The (10-11) facet of Rh3PdIn4 intermetallic in R-3m (terminated by half a plane of Pd over In) was studied in DFT-r2SCAN, where its change in distance of the outermost Pd atoms from the slab midplane on relaxation equals -0.35 Å.
Within DFT-r2SCAN, the (101) facet of barium silver arsenide BaAg2As2 in I4/mmm (terminated by As over Ag) is found to have a change in distance of the outermost As atoms from the slab midplane on relaxation of -0.12 Å.
The (01-12) facet of copper nickel fluoride CuNiF6 in R-3 (terminated by half a plane of F over 2 F and CuNi) was studied in r2SCAN+U, where its change in distance of the outermost F atoms from the slab midplane on relaxation equals -0.01 Å.
Within DFT-r2SCAN, the (110) facet of strontium chromium rhenium oxide Sr2CrReO6 in Fm-3m (terminated by half a plane of O over Sr2CrReO2) is found to have a change in distance of the outermost O atoms from the slab midplane on relaxation of -0.16 Å.
a Ga2TeSe4(110) slab in I4/m (terminated by half a plane of Te over Se) was studied in r2SCAN+rVV10, where its change in distance of the outermost Te atoms from the slab midplane on relaxation equals -0.39 Å.
Within r2SCAN+rVV10, the (100) facet of lanthanum ruthenium telluride La5RuTe2 in Pbam (terminated by La over La and Te) is found to have a change in distance of the outermost La atoms from the slab midplane on relaxation of -0.04 Å.
an ordered K0.75Li0.25Si(001) slab in Pnma (terminated by 2 K over KSi) was studied in DFT-r2SCAN, where its change in distance of the outermost K atoms from the slab midplane on relaxation equals -0.06 Å.
a K2ReOCl5(100) slab in Pnma (terminated by half a plane of Cl over Cl) was studied in r2SCAN+rVV10, where its change in distance of the outermost Cl atoms from the slab midplane on relaxation equals -0.11 Å.
The (40-1) surface of Nb2PdS6 in C2/m (ending in S over S, Nb, S and Pd) was studied in r2SCAN+rVV10, where its change in distance of the outermost S atoms from the slab midplane on relaxation equals -0.68 Å.
a Tl2Au2P2Se6(010) slab in C2/m (terminated by 2 Se (out of AuSe2) over Au (out of AuSe2) and Tl2P2Se2) was studied in r2SCAN+rVV10, where its change in distance of the outermost Se atoms from the slab midplane on relaxation equals -0.03 Å.
a B19 TiPt(001) slab in Pmma (terminated by Pt over Ti) was studied in DFT-r2SCAN, where its change in distance of the outermost Pt atoms from the slab midplane on relaxation equals -0.17 Å.
Within DFT-r2SCAN, the (110) facet of MgIn3 intermetallic in Pm-3m (terminated by half a plane of In over MgIn) is found to have a change in distance of the outermost In atoms from the slab midplane on relaxation of -0.19 Å.
The (110) facet of potassium gold sulfide KAuS5 in Ibam (terminated by 2 S over half a plane of K and S) was studied in DFT-r2SCAN, where its change in distance of the outermost S atoms from the slab midplane on relaxation equals 0.11 Å.
Within DFT-r2SCAN, the (100) surface of Nb3P in I-4 (ending in Nb over P and Nb) is found to have a change in distance of the outermost Nb atoms from the slab midplane on relaxation of -0.29 Å.
a SiO2(100) slab in Fd-3m (terminated by half a plane of O over Si) was studied in DFT-r2SCAN, where its change in distance of the outermost O atoms from the slab midplane on relaxation equals -2.54 Å.
Within DFT-r2SCAN, the (011) surface of Ba3Sb2O6 in P-1 (ending in Sb over Ba) is found to have a change in distance of the outermost Sb atoms from the slab midplane on relaxation of -0.05 Å.
Within DFT-r2SCAN, a cubic SnWO4(100) slab (terminated by O over O) is found to have a change in distance of the outermost O atoms from the slab midplane on relaxation of -0.35 Å.
Within r2SCAN+U, the (01-12) facet of chromium fluoride CrF3 in R-3c (terminated by half a plane of F over F and Cr) is found to have a change in distance of the outermost F atoms from the slab midplane on relaxation of -0.06 Å.
The (100) facet of strontium silver bismuth selenide SrAgBiSe3 in P21/m (terminated by Ag over Se) was studied in r2SCAN+rVV10, where its change in distance of the outermost Ag atoms from the slab midplane on relaxation equals -0.05 Å.
Within DFT-r2SCAN, the (10-11) facet of Sc4Ni2IrCu intermetallic in R-3m (terminated by half a plane of Cu over Sc) is found to have a change in distance of the outermost Cu atoms from the slab midplane on relaxation of -0.20 Å.
Within DFT-r2SCAN, the (101) facet of Y6Co2Ga intermetallic in Immm (terminated by half a plane of Ga over YCo) is found to have a change in distance of the outermost Ga atoms from the slab midplane on relaxation of -0.58 Å.
The (01-12) facet of barium tantalum oxide Ba3Ta2O8 in R-3m (terminated by O over Ba) was studied in DFT-r2SCAN, where its change in distance of the outermost O atoms from the slab midplane on relaxation equals 0.21 Å.
The (100) facet of lead titanium oxide Pb2Ti3O8 in C2/m (terminated by Pb over O) was studied in r2SCAN+rVV10, where its change in distance of the outermost Pb atoms from the slab midplane on relaxation equals -0.12 Å.
Within r2SCAN+U+rVV10, the (110) facet of chromium fluoride CrF5 in Pbcm (terminated by F over 2 F) is found to have a change in distance of the outermost F atoms from the slab midplane on relaxation of 0.01 Å.
Within DFT-r2SCAN, a Ba(N3)Cl(010) slab in P21/m (terminated by Ba(N3)Cl over Ba(N3)Cl) is found to have a change in distance of the outermost Ba atoms from the slab midplane on relaxation of -0.20 Å, a change in distance of the outermost N atoms from the slab midplane on relaxation of -0.11 Å and a change in distance of the outermost Cl atoms from the slab midplane on relaxation of 0.22 Å.
The (110) facet of SrMg intermetallic in Pm-3m (terminated by SrMg over SrMg) was studied in DFT-r2SCAN, where its change in distance of the outermost Sr atoms from the slab midplane on relaxation equals 0.04 Å and its change in distance of the outermost Mg atoms from the slab midplane on relaxation equals -0.24 Å.
Within DFT-r2SCAN, a Ba3O2S(10-12) slab in P-3m1 (terminated by Ba over O) is found to have a change in distance of the outermost Ba atoms from the slab midplane on relaxation of -0.01 Å.
Within r2SCAN+U, the (101) surface of FeIn3Ti2O10 in P21 (ending in O over O and TiO2) is found to have a change in distance of the outermost O atoms from the slab midplane on relaxation of 0.01 Å.
Within r2SCAN+rVV10, a Ni5AsTe2(001) slab in I4/mmm (terminated by Te over 2 Ni) is found to have a change in distance of the outermost Te atoms from the slab midplane on relaxation of -0.01 Å.
a CoAs2O6(0001) slab in P-31m (terminated by half a plane of Co over 3 O) was studied in r2SCAN+U, where its change in distance of the outermost Co atoms from the slab midplane on relaxation equals -0.66 Å.
Within r2SCAN+rVV10, an ordered BaTe0.5Se0.5(10-14) slab in R-3m (terminated by Ba2TeSe over Ba2TeSe) is found to have a change in distance of the outermost Ba atoms from the slab midplane on relaxation of -0.07 Å, a change in distance of the outermost Se atoms from the slab midplane on relaxation of -0.09 Å and a change in distance of the outermost Te atoms from the slab midplane on relaxation of 0.08 Å.
an ordered Mg0.75Cd0.25Te(100) slab in P-43m (terminated by half a plane of Mg over 2 Te) was studied in r2SCAN+rVV10, where its change in distance of the outermost Mg atoms from the slab midplane on relaxation equals -2.54 Å.